compound  case  method  result
gaseous Sn(NH2)3(NMe2)  -  PBE0-D3(BJ)  closest Sn-N separation between the central atom and its ligands 2.017 Å; upper end of the range of central Sn to ligand N distances 2.026 Å; intrinsic atomic orbital (IAO) charge of the central Sn atom 1.53 e; q_Bader(Sn), central atom 2.16 e
gaseous Sn(NCO)4⁺  doublet, cation of: tetrakis(isocyanato)tin  ωB97X-D3(BJ)  minimum center–ligand bond length r(Sn–N) 1.934 Å; center-to-ligand d_max(Sn–N) 2.207 Å; N-Sn-N bond angle (min.) 94 deg; largest nitrogen–tin–nitrogen bond angle 119 deg